Computed values

1. Rb3TlBi4Se8 (R-3m): r²SCAN+rVV10 density 6.42 g/cm³, energy above competing phases 1 meV/atom, cohesive energy 3.09 eV/atom
2. GdBi3O6 (Ia-3): r2SCAN density 8.73 g/cm³, cohesive energy 4.61 eV/atom
3. monoclinic VNb11B23H (Cm, No. 8): r2SCAN density 6.71 g/cm³, energy above competing phases 28 meV/atom, cohesive energy 6.83 eV/atom, states at Fermi level 0.29 per eV per atom
4. monoclinic Cs2CrO4 (cesium chromate) (C2/m, No. 12): r²SCAN+U density 4.20 g/cm³, energy above competing phases 26 meV/atom [measured: Cs2CrO4 (Pnma): density = 4.23 g/cm³ (298 K)]
5. triclinic NiMnFeSb2P6O24 (P1, No. 1): r²SCAN+U density 3.75 g/cm³
6. orthorhombic Pr6Ca2O7Br8 (Pmm2, No. 25), non-spin-polarized: r²SCAN+rVV10 density 5.65 g/cm³
7. monoclinic NbCuF8 (C2/m, No. 12): r²SCAN+rVV10 density 3.59 g/cm³, energy above competing phases 30 meV/atom, cohesive energy 4.47 eV/atom
8. monoclinic Zn2Na3SbO6 (C2/m, No. 12): r2SCAN density 5.21 g/cm³, energy above competing phases -14 meV/atom, cohesive energy 3.93 eV/atom
9. rhombohedral Zr2ScNaN4 (R-3m, No. 166): PBEsol density 5.16 g/cm³, energy above competing phases 1 meV/atom
10. orthorhombic Nb3GaO9 (Pmc2_1, No. 26): r2SCAN density 5.21 g/cm³, energy above competing phases 90 meV/atom, cohesive energy 6.32 eV/atom
11. orthorhombic Co2ReWP2 (Pmn2_1, No. 31): r2SCAN density 12.86 g/cm³, cohesive energy 5.62 eV/atom, states at Fermi level 0.48 per eV per atom
12. monoclinic In2PbBaGe8N14 (Cm, No. 8): r2SCAN density 6.66 g/cm³, energy above competing phases 37 meV/atom, cohesive energy 4.34 eV/atom
13. cubic AlCoF6 (Fm-3m, No. 225): r2SCAN density 3.26 g/cm³, energy above competing phases 49 meV/atom, cohesive energy 4.66 eV/atom
14. Ti4C3 (Pm-3m): r2SCAN density 4.74 g/cm³, energy above competing phases 127 meV/atom, cohesive energy 6.76 eV/atom, states at Fermi level 0.17 per eV per atom
15. orthorhombic BeRuNb (Pmma, No. 51): r2SCAN density 8.65 g/cm³, energy above competing phases 19 meV/atom, cohesive energy 5.97 eV/atom, states at Fermi level 0.29 per eV per atom
16. tetragonal NbZrSe (P4/nmm, No. 129): r2SCAN density 7.02 g/cm³, cohesive energy 5.82 eV/atom, states at Fermi level 0.574 per eV per atom
17. orthorhombic Pd2Ti (Immm, No. 71): r2SCAN density 9.51 g/cm³, energy above competing phases -11 meV/atom, cohesive energy 4.94 eV/atom, states at Fermi level 0.46 per eV per atom
18. rhombohedral GaMgSbTe (R3m, No. 160): r²SCAN+rVV10 density 4.60 g/cm³, energy above competing phases 84 meV/atom, cohesive energy 3.07 eV/atom
19. triclinic TcZr3Y11NaO24 (P1, No. 1): r2SCAN density 5.01 g/cm³, energy above competing phases 109 meV/atom, cohesive energy 6.99 eV/atom
20. tetragonal TlMgAs (P4/nmm, No. 129): r2SCAN density 6.57 g/cm³, energy above competing phases 42 meV/atom, cohesive energy 2.64 eV/atom
21. monoclinic TlVO3 (thallium metavanadate) (P2_1/m, No. 11): r2SCAN density 6.12 g/cm³, energy above competing phases 13 meV/atom, cohesive energy 5.15 eV/atom [measured: TlVO3 (Pbcm): density = 6.09 g/cm³ (290 K)]
22. RhAs (Pnma): r2SCAN density 9.46 g/cm³, energy above competing phases 23 meV/atom, cohesive energy 4.68 eV/atom, states at Fermi level 0.43 per eV per atom [measured: density = 9.72 g/cm³ (cherepanovite, natural mineral with minor Ru, Pt, Ni, calculated from X-ray cell)]
23. cubic TiSi31C32 (P-43m, No. 215): r²SCAN+rVV10 density 3.25 g/cm³, energy above competing phases 38 meV/atom, cohesive energy 6.57 eV/atom
24. Bi6Se (R-3m): r²SCAN+D4 density 9.16 g/cm³, energy above competing phases 13 meV/atom, states at Fermi level 0.13 per eV per atom